{"compound": "tetragonal palladium sulfide", "system": "(121)-oriented surface, outermost layer S, subsurface S and Pd, from the bulk band edges", "method": "HSE06 hybrid DFT", "valence band maximum below the vacuum level [eV]": 6.4}